Relaxed structures from a DFT study of Cr on Zn's site in MgZn7Se8 (F-43m)

They can include metastable forms and reference structures, such as a clean host or a free molecule. Learned potentials proposed many of the starting structures, and made any amorphous part.

A periodic cell (CrMg4Se32Zn27, charge -2, atomic moments summing to 3.3 μB), relaxed in r2SCAN:
64
Lattice="0 11.4043 0 -11.4043 0 0 0 0 11.4043" pbc="T T T"
Mg -11.391 0.016 0.014
Zn -2.86 2.882 0.007
Zn -8.579 8.546 0.011
Zn -2.838 8.573 -0.001
Se -9.874 1.411 1.415
Se -4.269 1.428 1.427
Se -7.157 4.254 1.449
Se -1.479 4.335 1.369
Se -9.98 7.114 1.43
Se -4.257 7.187 1.449
Se -7.102 9.956 1.409
Se -1.463 9.96 1.466
Zn -5.697 2.864 2.839
Zn -2.862 5.698 2.82
Zn -11.392 8.568 2.839
Zn -8.529 11.395 2.822
Zn -2.855 0.007 2.885
Cr -0.025 2.849 2.852
Zn -8.529 5.713 2.876
Zn -5.714 8.544 2.871
Se -7.147 1.46 4.243
Se -1.456 7.161 4.227
Se -1.479 1.374 4.327
Se -9.874 4.291 4.285
Se -4.268 4.276 4.274
Se -7.117 7.144 4.3
Se -4.251 9.925 4.256
Se -9.977 9.996 4.267
Zn -0.025 0.009 5.692
Zn -2.853 2.818 5.694
Zn -8.533 2.881 5.707
Mg -11.392 5.688 5.684
Zn -5.688 5.7 5.696
Zn -2.841 8.539 5.708
Zn -8.574 8.566 5.692
Mg -5.702 11.401 5.706
Se -9.979 1.437 7.108
Se -1.46 4.235 7.146
Se -7.105 4.29 7.15
Se -4.276 7.131 7.129
Se -1.429 9.973 7.135
Se -4.25 1.447 7.18
Se -9.954 7.167 7.168
Se -7.176 9.948 7.158
Zn -8.574 0.013 8.536
Zn -11.394 2.861 8.542
Zn -2.838 5.701 8.531
Zn -5.706 8.563 8.542
Zn -5.714 2.83 8.562
Zn -8.579 5.685 8.565
Zn -0.023 8.548 8.556
Zn -2.842 11.399 8.569
Se -1.457 1.473 9.949
Se -4.256 4.251 9.918
Se -7.173 7.168 9.938
Se -9.955 9.94 9.934
Se -7.119 1.403 9.962
Se -9.981 4.269 9.996
Se -1.442 7.14 9.965
Se -4.276 9.976 9.975
Zn -5.686 0.009 11.403
Zn -8.531 2.822 11.399
Mg -5.703 5.707 11.398
Zn -0.03 5.711 11.398

A periodic cell (CrMg4Se32Zn27, charge -1, atomic moments summing to 3.9 μB), relaxed in r2SCAN:
64
Lattice="0 11.4043 0 -11.4043 0 0 0 0 11.4043" pbc="T T T"
Mg -11.384 0.026 0.015
Zn -5.7 0.002 0.007
Zn -0.03 5.7 -0.001
Zn -8.579 8.543 0.013
Zn -2.837 8.576 0.007
Se -9.87 1.42 1.415
Se -4.271 1.429 1.423
Se -7.15 4.254 1.448
Se -1.488 4.334 1.364
Se -9.979 7.113 1.435
Se -4.253 7.191 1.446
Se -7.11 9.955 1.412
Se -1.453 9.964 1.465
Zn -8.531 0 2.819
Zn -5.708 2.853 2.849
Cr -0.025 2.858 2.845
Zn -2.864 5.702 2.816
Zn -2.854 0.005 2.886
Zn -8.534 5.698 2.884
Zn -11.401 8.557 2.851
Zn -5.703 8.552 2.86
Se -7.151 1.455 4.247
Se -1.456 7.151 4.228
Se -1.476 1.379 4.327
Se -9.871 4.282 4.289
Se -4.271 4.277 4.274
Se -7.114 7.151 4.29
Se -4.246 9.927 4.252
Se -9.975 9.996 4.266
Zn -0.028 0.006 5.7
Zn -2.858 2.816 5.704
Zn -8.528 2.879 5.71
Mg -11.384 5.686 5.679
Zn -5.698 5.7 5.695
Zn -2.836 8.537 5.693
Zn -8.577 8.561 5.695
Mg -5.695 11.401 5.702
Se -9.971 1.432 7.117
Se -1.458 4.241 7.148
Se -7.107 4.294 7.149
Se -4.277 7.136 7.124
Se -1.429 9.968 7.132
Se -4.251 1.448 7.18
Se -9.956 7.171 7.162
Se -7.173 9.949 7.158
Zn 0.001 2.851 8.549
Zn -2.841 5.704 8.538
Zn -2.84 0 8.56
Zn -5.707 2.843 8.552
Zn -8.581 5.698 8.552
Zn -5.717 8.555 8.552
Zn -0.011 8.552 8.553
Zn -8.578 11.4 8.557
Se -1.462 1.469 9.949
Se -4.258 4.258 9.915
Se -7.179 7.165 9.94
Se -9.957 9.935 9.945
Se -7.111 1.408 9.956
Se -9.976 4.27 9.987
Se -1.435 7.145 9.966
Se -4.276 9.981 9.973
Zn -8.529 2.821 11.4
Zn -2.868 2.885 11.396
Mg -5.699 5.714 11.395

A periodic cell (CrMg4Se32Zn27, charge +1, atomic moments summing to 2.6 μB), relaxed in r2SCAN:
64
Lattice="0 11.4043 0 -11.4043 0 0 0 0 11.4043" pbc="T T T"
Mg -0.005 0.011 0
Zn -2.838 8.565 0
Se -4.284 1.42 1.424
Se -7.133 4.263 1.439
Se -1.37 4.272 1.43
Se -9.97 7.151 1.414
Se -7.138 9.988 1.419
Se -9.916 1.532 1.46
Se -4.222 7.165 1.458
Se -1.452 9.96 1.46
Zn -5.7 2.862 2.84
Zn -8.507 5.749 2.798
Zn -0.011 8.553 2.843
Zn -2.899 11.359 2.838
Cr -0.028 2.802 2.891
Zn -2.87 5.714 2.889
Zn -5.708 8.548 2.851
Zn -8.537 11.381 2.89
Se -7.151 1.467 4.236
Se -9.922 4.237 4.169
Se -1.456 7.165 4.241
Se -1.481 1.385 4.319
Se -4.285 4.278 4.282
Se -7.135 7.139 4.279
Se -4.252 9.924 4.254
Se -9.991 9.978 4.271
Zn -8.537 2.813 5.725
Zn -2.899 2.865 5.749
Zn -5.709 5.716 5.707
Mg -0.005 5.701 5.691
Zn -2.862 8.533 5.717
Zn -8.559 8.564 5.711
Zn -11.396 11.361 5.747
Mg -5.698 11.401 5.705
Se -9.99 1.431 7.129
Se -1.453 4.243 7.148
Se -7.137 4.284 7.118
Se -4.282 7.123 7.138
Se -9.952 7.165 7.145
Se -1.442 9.967 7.139
Se -4.252 1.448 7.183
Se -7.163 9.95 7.155
Zn -8.554 5.729 8.54
Zn -2.839 5.704 8.542
Zn -5.712 8.558 8.548
Zn -8.558 11.394 8.543
Zn -5.708 2.851 8.558
Zn -0.012 2.859 8.553
Zn -0.004 8.55 8.556
Zn -2.863 11.387 8.573
Se -1.456 1.46 9.941
Se -4.223 4.245 9.941
Se -7.161 7.169 9.937
Se -9.952 9.961 9.942
Se -7.133 1.422 9.967
Se -9.97 4.289 9.954
Se -1.425 7.128 9.979
Se -4.282 9.968 9.984
Zn -2.871 2.813 11.391
Zn -8.504 2.905 11.354
Zn -11.363 5.735 11.371
Mg -5.681 5.724 11.384
Zn -8.555 8.566 11.378
Zn -5.709 11.398 11.391

A periodic cell (CrMg4Se32Zn27, net moment 4 μB), relaxed in r2SCAN with forces of up to 0.11 eV/Å left:
64
Lattice="0 11.4043 0 -11.4043 0 0 0 0 11.4043" pbc="T T T"
Zn -8.514 2.841 0.017
Zn -2.821 8.522 0.002
Se -4.238 1.408 1.399
Se -1.375 4.257 1.402
Se -9.948 7.108 1.409
Se -1.424 9.926 1.44
Se -7.099 9.977 1.395
Se -9.907 1.446 1.456
Se -7.112 4.236 1.474
Se -4.209 7.145 1.476
Zn -11.37 2.83 2.846
Zn -5.655 2.816 2.849
Zn -2.8 5.667 2.84
Zn -11.373 8.533 2.835
Zn -5.674 8.575 2.836
Zn -8.52 11.384 2.843
Zn -2.812 11.388 2.832
Zn -8.53 5.69 2.854
Se -7.129 1.44 4.234
Se -9.911 4.222 4.239
Se -1.42 7.146 4.226
Se -4.202 9.949 4.227
Se -1.368 1.385 4.263
Se -4.148 4.192 4.269
Se -7.161 7.22 4.257
Se -9.967 9.982 4.257
Cr -5.666 5.704 5.609
Zn -8.539 2.808 5.712
Zn -2.762 2.778 5.727
Mg -11.365 5.691 5.693
Zn -8.579 8.592 5.724
Zn -2.802 8.56 5.684
Zn -11.37 11.38 5.708
Mg -5.664 11.396 5.696
Se -9.951 1.396 7.138
Se -7.133 4.22 7.135
Se -4.221 7.131 7.088
Se -1.386 9.959 7.13
Se -4.195 1.429 7.167
Se -1.406 4.22 7.158
Se -9.918 7.149 7.167
Se -7.136 9.95 7.159
Zn -5.678 2.823 8.534
Zn -8.524 5.668 8.543
Zn -2.828 5.666 8.53
Zn -5.685 8.53 8.526
Zn -11.365 2.828 8.564
Zn -11.374 8.529 8.565
Zn -8.52 11.393 8.574
Zn -2.815 11.371 8.562
Se -1.427 1.44 9.941
Se -4.222 4.226 9.929
Se -7.124 7.136 9.929
Se -9.911 9.924 9.947
Se -7.093 1.423 9.982
Se -9.936 4.254 9.979
Se -1.409 7.103 9.962
Se -4.245 9.938 9.963
Zn -2.817 2.844 11.385
Zn -11.371 5.678 11.382
Mg -5.662 5.692 11.402
Zn -8.517 8.523 11.393
Mg -11.365 11.394 11.399
Zn -5.669 11.383 11.38

A periodic cell (CrMg8Se64Zn55, charge +2, net moment 2 μB), relaxed in r2SCAN with forces of up to 0.10 eV/Å left:
128
Lattice="-11.4043 0 11.4043 0 11.4043 11.4043 -11.4043 11.4043 0" pbc="T T T"
Zn -2.834 2.833 0.019
Mg -5.7 5.696 0.034
Zn -8.572 8.571 0.022
Zn -2.841 0.013 2.842
Zn -0.02 2.833 2.834
Zn -11.395 8.565 2.844
Zn -8.572 11.388 2.837
Zn -5.703 2.856 2.862
Zn -8.549 5.702 2.862
Zn -2.86 5.7 2.862
Zn -5.705 8.545 2.861
Se -4.279 4.274 4.281
Se -7.129 7.124 4.281
Se -9.977 9.971 4.283
Se -12.836 12.83 4.283
Zn -14.22 8.591 5.649
Zn -8.601 14.211 5.645
Mg -5.705 0.025 5.707
Zn -8.548 2.856 5.707
Zn -2.861 2.856 5.704
Mg -11.377 5.695 5.709
Zn -5.705 5.701 5.706
Mg -0.031 5.697 5.703
Zn -8.55 8.545 5.705
Zn -2.859 8.545 5.706
Zn -11.409 11.401 5.688
Mg -5.703 11.371 5.706
Se -7.13 4.273 7.132
Se -4.279 7.124 7.131
Se -12.842 9.965 7.135
Se -9.976 12.831 7.133
Se -9.943 7.16 7.167
Se -7.165 9.937 7.167
Se -15.648 12.865 7.166
Se -12.872 15.643 7.166
Zn -5.706 2.857 8.549
Zn -2.861 5.702 8.55
Zn -8.574 0.02 8.574
Zn -11.39 2.835 8.574
Zn -14.219 5.648 8.595
Zn -8.549 5.7 8.551
Zn -11.393 8.545 8.553
Zn -5.703 8.545 8.551
Zn -17.171 8.597 8.599
Zn -0.022 8.572 8.573
Zn -14.263 11.419 8.552
Zn -8.548 11.39 8.551
Zn -2.837 11.389 8.573
Zn -5.647 14.212 8.6
Zn -11.422 14.26 8.55
Zn -8.603 17.171 8.604
Se -7.165 7.16 9.945
Se -9.945 9.943 9.947
Se -12.864 12.861 9.949
Se -15.648 15.642 9.943
Se -9.977 4.276 9.978
Se -12.84 7.128 9.974
Se -15.679 9.967 9.974
Se -4.281 9.971 9.978
Se -18.531 12.831 9.98
Se -7.131 12.831 9.978
Se -9.976 15.676 9.978
Se -12.837 18.526 9.98
Zn -8.574 2.835 11.39
Zn -11.407 5.687 11.408
Mg -5.707 5.696 11.379
Zn -14.261 8.547 11.422
Zn -8.551 8.546 11.395
Zn -2.843 8.565 11.395
Zn -17.126 11.402 11.407
Mg -11.404 11.401 11.407
Zn -5.687 11.401 11.411
Zn -14.263 14.258 11.392
Zn -8.548 14.26 11.423
Zn -11.408 17.125 11.409
Mg -11.409 22.8 11.411
Se -12.837 4.277 12.837
Se -9.972 7.128 12.842
Se -18.53 9.972 12.839
Se -7.133 9.964 12.845
Se -15.679 12.831 12.838
Se -4.281 12.83 12.837
Se -12.838 15.673 12.84
Se -9.978 18.526 12.839
Se -15.646 7.161 12.871
Se -12.864 9.943 12.866
Se -21.354 12.858 12.864
Se -9.947 12.861 12.865
Se -18.568 15.645 12.851
Se -7.164 15.643 12.873
Se -15.656 18.557 12.851
Se -12.869 21.342 12.871
Zn -8.594 5.646 14.219
Zn -5.649 8.589 14.222
Zn -17.166 14.211 14.213
Zn -14.214 17.165 14.214
Zn -11.42 8.547 14.262
Zn -14.262 11.389 14.263
Zn -8.551 11.418 14.264
Zn -11.39 14.258 14.265
Se -12.869 7.161 15.648
Se -15.646 9.937 15.648
Se -9.941 15.642 15.649
Se -9.972 9.966 15.681
Se -18.563 12.844 15.655
Se -12.837 12.831 15.681
Se -7.164 12.864 15.65
Se -21.368 15.646 15.65
Se -15.713 15.715 15.713
Se -18.483 18.483 15.742
Se -12.849 18.556 15.658
Se -15.653 21.361 15.654
Zn -11.405 11.402 17.126
Cr -17.108 17.081 17.113
Zn -8.598 8.596 17.172
Zn -14.213 14.212 17.166
Se -12.837 9.973 18.532
Se -9.978 12.832 18.533
Se -18.509 15.717 18.505
Se -15.736 18.488 18.485
Se -15.653 12.846 18.565
Se -12.851 15.646 18.569
Se -21.372 18.561 18.567
Se -18.569 21.367 18.57
Se -12.862 12.857 21.356
Se -15.649 15.646 21.367
Se -18.564 18.56 21.374
Se -21.352 21.347 21.353

A periodic cell (CrMg8Se64Zn55, net moment 4 μB), relaxed in r2SCAN:
128
Lattice="-11.4043 0 11.4043 0 11.4043 11.4043 -11.4043 11.4043 0" pbc="T T T"
Mg -5.701 5.7 0.009
Zn -8.561 8.554 0.007
Zn -2.839 0.015 2.847
Zn -8.564 11.395 2.849
Zn -5.702 2.853 2.854
Zn -8.556 5.704 2.854
Zn -2.845 5.702 2.857
Zn -5.7 8.552 2.852
Se -4.272 4.273 4.278
Se -7.128 7.127 4.278
Se -9.989 9.968 4.276
Se -12.818 12.838 4.276
Mg -5.7 0.001 5.703
Zn -8.555 2.855 5.701
Zn -5.701 5.702 5.703
Zn -2.844 8.548 5.704
Zn -14.274 8.573 5.721
Zn -8.557 8.552 5.703
Zn -11.402 11.406 5.704
Mg -5.701 11.391 5.702
Zn -8.53 14.237 5.712
Zn -14.251 14.257 5.705
Se -7.129 4.274 7.13
Se -4.273 7.125 7.13
Se -12.827 9.983 7.135
Se -9.971 12.822 7.133
Se -9.953 7.156 7.157
Se -7.162 9.939 7.162
Se -15.646 12.861 7.16
Se -12.856 15.645 7.162
Zn -8.556 5.705 8.55
Zn -8.562 0.011 8.551
Zn -5.7 2.852 8.551
Zn -14.273 5.723 8.575
Zn -17.113 8.605 8.605
Zn -11.406 8.551 8.555
Zn -5.702 8.552 8.553
Zn -14.254 11.411 8.557
Zn -8.55 11.393 8.559
Zn -5.678 14.202 8.608
Zn -11.399 14.254 8.555
Zn -14.251 17.105 8.552
Se -7.16 7.157 9.945
Se -9.946 9.937 9.949
Se -15.645 15.646 9.944
Se -9.99 4.275 9.968
Se -12.824 7.127 9.992
Se -15.666 9.996 10.008
Se -4.272 9.976 9.974
Se -18.534 12.829 9.976
Se -7.132 12.806 10.002
Se -12.853 12.86 9.95
Se -9.965 15.676 9.98
Se -12.816 18.531 9.969
Mg -11.403 0.001 11.401
Zn -14.246 2.856 11.412
Zn -8.565 2.85 11.39
Zn -11.4 5.703 11.408
Mg -5.701 5.698 11.4
Zn -8.55 8.549 11.405
Zn -14.247 8.55 11.419
Zn -2.837 8.559 11.39
Zn -17.113 11.406 11.408
Mg -11.402 11.396 11.41
Zn -5.691 11.401 11.409
Zn -14.255 14.253 11.4
Zn -8.55 14.25 11.418
Zn -11.404 17.105 11.406
Se -12.819 4.274 12.84
Se -9.973 7.122 12.829
Se -18.535 9.973 12.834
Se -7.132 9.992 12.815
Se -15.671 12.809 12.821
Se -4.272 12.833 12.832
Se -18.574 15.638 12.846
Se -12.842 15.681 12.84
Se -9.988 18.532 12.839
Se -15.646 18.575 12.845
Se -15.644 7.155 12.869
Se -12.849 9.933 12.878
Se -21.35 12.862 12.861
Se -9.95 12.859 12.871
Se -7.161 15.647 12.869
Se -12.863 21.353 12.86
Zn -5.686 8.595 14.216
Zn -17.135 14.206 14.207
Zn -19.938 17.113 14.247
Zn -11.389 8.54 14.268
Zn -14.249 11.392 14.259
Zn -8.548 11.406 14.26
Zn -22.787 14.266 14.264
Zn -11.405 14.257 14.26
Zn -14.29 17.103 14.257
Zn -11.428 19.951 14.265
Se -18.566 12.839 15.642
Se -15.738 15.624 15.647
Se -18.517 18.582 15.612
Se -15.642 21.363 15.639
Se -12.852 7.15 15.657
Se -15.643 9.937 15.651
Se -9.97 9.975 15.685
Se -12.835 12.827 15.684
Se -7.159 12.863 15.652
Se -9.95 15.65 15.652
Se -21.314 15.651 15.657
Se -12.898 18.559 15.661
Zn -11.401 11.403 17.107
Zn -14.28 14.245 17.101
Mg -22.792 17.098 17.111
Cr -17.117 17.104 17.128
Mg -11.42 17.105 17.106
Zn -19.929 19.962 17.099
Se -12.818 9.966 18.533
Se -9.988 12.838 18.533
Se -15.647 12.842 18.571
Se -18.491 15.599 18.582
Se -12.902 15.658 18.562
Se -21.311 18.55 18.555
Se -15.684 18.593 18.604
Se -18.564 21.359 18.574
Zn -11.429 14.268 19.946
Zn -22.783 19.948 19.946
Zn -14.244 11.398 19.954
Zn -19.922 17.093 19.963
Se -12.865 12.865 21.349
Se -21.347 21.351 21.349
Se -15.643 15.642 21.366
Se -18.559 18.57 21.364

A periodic cell (CrMg8Se64Zn55, charge -1, net moment 5 μB), relaxed in r2SCAN:
128
Lattice="-11.4043 0 11.4043 0 11.4043 11.4043 -11.4043 11.4043 0" pbc="T T T"
Mg -11.403 11.402 0.001
Se -4.273 4.274 4.274
Se -7.129 7.13 4.274
Se -9.979 9.979 4.272
Se -12.828 12.827 4.272
Zn -5.702 5.703 5.702
Zn -14.254 8.552 5.727
Zn -8.558 8.56 5.705
Zn -11.404 11.406 5.706
Zn -14.251 14.251 5.705
Zn -8.549 14.257 5.728
Se -7.13 4.273 7.131
Se -4.273 7.13 7.13
Se -12.816 9.991 7.131
Se -9.992 12.816 7.132
Se -9.949 7.16 7.159
Se -7.16 9.949 7.161
Se -15.649 12.858 7.159
Se -12.86 15.647 7.16
Zn -14.256 5.728 8.551
Zn -8.558 5.707 8.559
Zn -17.081 8.551 8.553
Zn -11.408 8.559 8.558
Zn -5.705 8.56 8.559
Zn -14.251 11.402 8.557
Zn -8.557 11.41 8.558
Zn -17.103 14.251 8.557
Zn -11.401 14.252 8.558
Zn -5.728 14.258 8.551
Zn -14.25 17.106 8.557
Zn -8.55 17.081 8.552
Se -9.944 9.944 9.947
Se -12.86 12.859 9.947
Se -15.646 15.647 9.948
Se -9.979 4.271 9.981
Se -12.816 7.131 9.992
Se -7.157 7.159 9.951
Se -15.677 9.991 9.991
Se -4.271 9.979 9.981
Se -18.536 12.827 9.98
Se -7.131 12.816 9.993
Se -9.991 15.676 9.993
Se -12.828 18.536 9.98
Zn -11.404 5.708 11.405
Zn -14.25 8.559 11.4
Zn -8.556 8.558 11.41
Zn -17.103 11.405 11.405
Mg -11.403 11.401 11.405
Zn -5.706 11.405 11.405
Zn -19.953 14.261 11.411
Zn -14.25 14.251 11.407
Zn -8.557 14.252 11.402
Mg -17.105 17.103 11.421
Zn -11.404 17.105 11.405
Zn -14.26 19.955 11.411
Se -12.828 4.27 12.83
Se -9.99 7.131 12.818
Se -18.537 9.979 12.83
Se -7.13 9.991 12.818
Se -15.676 12.816 12.816
Se -4.271 12.827 12.829
Se -12.816 15.675 12.817
Se -9.979 18.536 12.829
Se -15.648 7.159 12.858
Se -12.861 9.944 12.863
Se -21.353 12.86 12.86
Se -9.945 12.859 12.862
Se -18.567 15.641 12.869
Se -7.16 15.647 12.861
Se -15.642 18.566 12.866
Se -12.861 21.351 12.862
Zn -14.249 5.707 14.25
Zn -17.103 8.56 14.249
Zn -14.249 11.41 14.25
Zn -8.551 5.727 14.256
Zn -11.398 8.559 14.252
Zn -5.725 8.553 14.254
Zn -19.954 11.413 14.26
Zn -8.556 11.401 14.252
Zn -22.802 14.261 14.26
Zn -17.078 14.26 14.26
Zn -11.406 14.251 14.25
Zn -5.704 14.251 14.251
Zn -14.258 17.079 14.26
Zn -8.557 17.106 14.25
Zn -11.411 19.955 14.26
Zn -14.259 22.803 14.26
Se -12.857 7.159 15.65
Se -15.646 9.949 15.647
Se -18.567 12.866 15.645
Se -21.343 15.641 15.645
Se -15.642 15.642 15.643
Se -9.947 15.647 15.648
Se -18.586 18.588 15.624
Se -12.865 18.566 15.644
Se -15.642 21.344 15.643
Se -9.99 9.991 15.678
Se -12.814 12.816 15.677
Se -7.157 12.857 15.65
Zn -14.249 8.56 17.103
Zn -8.553 8.552 17.082
Mg -17.105 11.419 17.106
Zn -11.403 11.405 17.103
Zn -14.258 14.26 17.079
Zn -8.557 14.251 17.104
Mg -22.791 17.104 17.106
Cr -17.123 17.14 17.109
Mg -11.419 17.104 17.107
Mg -17.106 22.788 17.107
Se -12.828 9.979 18.538
Se -9.979 12.827 18.537
Se -15.643 12.867 18.568
Se -18.577 15.634 18.577
Se -12.867 15.642 18.569
Se -21.345 18.566 18.57
Se -15.629 18.583 18.581
Se -18.569 21.343 18.57
Zn -14.259 11.413 19.954
Zn -11.41 14.261 19.954
Zn -22.801 19.954 19.953
Zn -19.952 22.803 19.953
Se -15.643 15.642 21.345
Se -18.568 18.567 21.348
Se -12.859 12.859 21.354
Se -21.351 21.351 21.352
Zn -14.259 14.261 22.802
Mg -17.105 17.104 22.792
Zn -19.953 19.954 22.802

A periodic cell (CrMg8Se64Zn55, charge +1, net moment 3 μB), relaxed in r2SCAN with forces of up to 0.15 eV/Å left:
128
Lattice="-11.4043 0 11.4043 0 11.4043 11.4043 -11.4043 11.4043 0" pbc="T T T"
Zn -2.832 2.832 0.023
Mg -5.693 5.689 0.022
Zn -8.555 8.557 0.017
Mg -11.39 11.392 0.012
Zn -5.697 2.854 2.862
Zn -8.548 5.701 2.863
Zn -2.847 5.701 2.859
Zn -5.695 8.546 2.861
Zn -11.401 8.552 2.86
Zn -14.246 11.411 2.853
Zn -8.551 11.398 2.858
Zn -11.398 14.248 2.857
Se -4.272 4.276 4.281
Se -7.124 7.124 4.284
Se -9.977 9.972 4.29
Se -12.828 12.828 4.287
Mg -5.704 0.01 5.703
Zn -8.549 2.856 5.706
Zn -2.852 2.856 5.707
Mg -11.395 5.691 5.714
Zn -5.698 5.702 5.706
Mg -0.004 5.697 5.703
Zn -8.549 8.546 5.709
Zn -2.846 8.546 5.706
Zn -11.406 11.403 5.705
Mg -5.692 11.382 5.715
Se -7.126 4.278 7.129
Se -4.273 7.125 7.13
Se -12.851 9.965 7.127
Se -9.966 12.841 7.133
Se -9.948 7.157 7.163
Se -7.161 9.937 7.17
Se -15.647 12.865 7.159
Se -12.861 15.645 7.164
Zn -5.699 2.856 8.549
Zn -2.85 5.701 8.55
Zn -11.415 8.544 8.543
Zn -8.552 0.003 8.556
Zn -11.393 2.84 8.566
Zn -14.227 5.667 8.596
Zn -8.551 5.703 8.552
Zn -5.698 8.547 8.554
Zn -17.135 8.566 8.575
Zn -14.262 11.412 8.551
Zn -8.552 11.396 8.552
Zn -2.832 11.385 8.572
Zn -5.659 14.221 8.597
Zn -11.41 14.258 8.555
Zn -8.566 17.139 8.574
Zn -11.396 19.954 8.559
Se -7.164 7.162 9.943
Se -9.963 9.947 9.932
Se -12.866 12.861 9.948
Se -15.645 15.648 9.941
Se -9.977 4.276 9.978
Se -12.837 7.133 9.982
Se -15.677 9.97 9.974
Se -4.277 9.974 9.984
Se -18.526 12.83 9.975
Se -7.14 12.834 9.981
Se -9.97 15.677 9.975
Se -12.826 18.525 9.979
Zn -8.555 2.846 11.399
Zn -11.421 5.69 11.393
Mg -5.704 5.699 11.39
Zn -14.263 8.549 11.414
Zn -8.567 8.553 11.382
Zn -2.839 8.559 11.395
Zn -17.113 11.405 11.407
Mg -11.408 11.402 11.406
Zn -5.697 11.413 11.399
Zn -14.262 14.259 11.398
Zn -8.556 14.261 11.423
Zn -11.408 17.111 11.411
Se -12.825 4.27 12.841
Se -10.009 7.144 12.804
Se -18.523 9.972 12.842
Se -7.159 10 12.811
Se -15.68 12.838 12.84
Se -4.276 12.824 12.839
Se -12.852 15.684 12.842
Se -9.978 18.523 12.842
Se -15.642 7.156 12.872
Se -12.876 9.952 12.861
Se -21.338 12.861 12.873
Se -9.968 12.877 12.867
Se -7.16 15.642 12.875
Se -18.568 15.653 12.859
Se -15.655 18.569 12.853
Se -12.863 21.339 12.876
Zn -8.611 5.693 14.193
Zn -5.69 8.61 14.193
Zn -17.136 14.245 14.243
Zn -14.257 17.146 14.246
Zn -11.421 8.559 14.255
Zn -14.263 11.401 14.263
Zn -8.569 11.432 14.262
Zn -11.42 14.271 14.271
Se -12.859 7.16 15.649
Se -7.163 12.867 15.649
Se -21.343 15.652 15.647
Se -18.573 18.556 15.614
Se -15.657 21.348 15.647
Se -15.64 9.936 15.653
Se -9.999 9.995 15.671
Se -12.849 12.839 15.685
Se -18.55 12.854 15.663
Se -9.946 15.646 15.652
Se -15.695 15.7 15.735
Se -12.864 18.553 15.662
Zn -8.588 8.588 17.109
Zn -11.421 11.418 17.119
Zn -19.962 14.248 17.082
Cr -17.124 17.174 17.082
Zn -14.258 19.961 17.076
Zn -14.247 14.239 17.151
Se -12.824 9.969 18.537
Se -9.975 12.83 18.532
Se -18.46 15.697 18.534
Se -15.64 12.843 18.58
Se -12.858 15.641 18.579
Se -15.671 18.474 18.553
Se -21.344 18.563 18.558
Se -18.562 21.343 18.557
Se -12.853 12.854 21.36
Se -15.634 15.635 21.376
Se -18.554 18.555 21.368
Se -21.336 21.34 21.35

A periodic cell (CrMg8Se64Zn55, net moment 4 μB), relaxed in r2SCAN:
128
Lattice="-11.4043 0 11.4043 0 11.4043 11.4043 -11.4043 11.4043 0" pbc="T T T"
Mg -11.402 11.401 0.002
Zn -2.853 0.014 2.839
Zn -5.705 2.855 2.85
Zn -8.551 5.704 2.847
Zn -11.393 8.555 2.837
Se -4.279 4.277 4.276
Se -7.128 7.126 4.275
Se -9.974 9.974 4.27
Se -12.836 12.835 4.273
Mg -5.703 0.001 5.702
Zn -8.551 2.854 5.702
Zn -2.857 2.855 5.705
Mg -11.399 5.697 5.703
Zn -5.704 5.705 5.704
Mg -0.007 5.701 5.703
Zn -14.219 8.595 5.688
Zn -8.554 8.553 5.703
Zn -2.851 8.554 5.703
Zn -11.406 11.405 5.691
Mg -5.7 11.393 5.705
Zn -8.6 14.209 5.673
Se -7.129 4.276 7.131
Se -4.277 7.128 7.13
Se -12.814 9.998 7.136
Se -9.999 12.813 7.135
Se -9.943 7.158 7.163
Se -7.161 9.939 7.164
Se -15.653 12.866 7.164
Se -12.871 15.649 7.165
Zn -14.244 5.717 8.536
Zn -17.096 8.567 8.532
Zn -5.711 14.235 8.54
Zn -8.554 0.013 8.566
Zn -11.389 2.848 8.57
Zn -5.704 2.857 8.557
Zn -8.551 5.706 8.559
Zn -2.856 5.706 8.559
Zn -11.402 8.554 8.552
Zn -5.703 8.552 8.56
Zn -14.258 11.413 8.554
Zn -8.557 11.399 8.553
Zn -2.845 11.392 8.572
Zn -11.416 14.255 8.555
Zn -11.411 19.959 8.565
Se -9.947 9.944 9.947
Se -9.968 4.275 9.991
Se -12.825 7.128 9.978
Se -7.157 7.156 9.955
Se -15.683 9.984 9.977
Se -4.277 9.968 9.991
Se -18.533 12.839 9.99
Se -7.134 12.824 9.979
Se -12.869 12.865 9.954
Se -15.653 15.65 9.952
Se -9.98 15.68 9.97
Se -12.839 18.533 9.989
Zn -11.407 5.706 11.401
Zn -14.267 8.546 11.391
Zn -8.554 8.555 11.404
Zn -17.108 11.408 11.403
Mg -11.408 11.4 11.403
Zn -5.704 11.408 11.403
Zn -19.95 14.266 11.429
Zn -14.261 14.261 11.406
Zn -8.554 14.26 11.4
Mg -17.107 17.105 11.423
Zn -11.408 17.109 11.405
Zn -14.265 19.953 11.429
Se -12.842 4.278 12.82
Se -9.99 7.132 12.825
Se -18.53 9.965 12.816
Se -7.137 9.989 12.826
Se -15.683 12.83 12.833
Se -4.279 12.842 12.82
Se -12.84 15.683 12.841
Se -9.967 18.529 12.817
Se -15.656 7.153 12.854
Se -12.877 9.941 12.852
Se -21.352 12.861 12.864
Se -9.951 12.868 12.853
Se -7.16 15.649 12.857
Se -18.563 15.655 12.895
Se -15.659 18.562 12.896
Se -12.862 21.352 12.865
Zn -11.416 2.855 14.243
Zn -17.107 8.55 14.249
Zn -11.419 8.555 14.246
Zn -19.956 11.395 14.24
Zn -14.261 11.398 14.249
Zn -14.261 5.706 14.251
Zn -8.571 5.725 14.269
Zn -5.722 8.576 14.269
Zn -8.556 11.42 14.25
Zn -17.105 14.245 14.273
Zn -11.4 14.26 14.252
Zn -14.259 17.109 14.286
Se -12.869 7.159 15.646
Se -15.649 9.937 15.644
Se -18.57 12.838 15.643
Se -7.161 12.865 15.647
Se -21.367 15.644 15.641
Se -9.94 15.645 15.644
Se -12.847 18.571 15.648
Se -15.644 21.364 15.643
Se -10.008 10.004 15.664
Se -12.82 12.815 15.67
Se -15.647 15.618 15.726
Se -18.604 18.6 15.677
Zn -8.605 8.611 17.113
Zn -11.409 11.411 17.116
Zn -14.208 14.207 17.14
Cr -17.116 17.109 17.11
Se -12.831 9.973 18.539
Se -9.974 12.831 18.537
Se -18.573 15.605 18.501
Se -15.615 18.589 18.529
Se -15.64 12.836 18.577
Se -12.842 15.638 18.577
Se -21.363 18.571 18.566
Se -18.574 21.364 18.568
Zn -19.963 17.099 19.929
Se -15.655 15.651 21.318
Se -18.554 18.553 21.315
Se -12.86 12.862 21.356
Se -21.347 21.348 21.35
Zn -14.264 14.268 22.788
Mg -17.108 17.099 22.792
Zn -19.946 19.948 22.783
